Calculated properties

With r²SCAN+rVV10, we obtain for a Re substitutional on Sn in romarchite (SnO) a Q$_{Bader}$(Re), q = 0 of 1.24 e.